With HISS, we obtain for a regular Hf atom (as a self-trapping site) near the interface of La-doped HfO2/SiO2 on Si(001) (3.9 Å into the amorphous HfO2 from interface 2, the first interface of SiO2 with HfO2, at a site bonded to 5 O) (remark: one site in one model; shallow levels aren't counted) a charge state of lowest formation energy over the whole Si band gap of 0.00 e.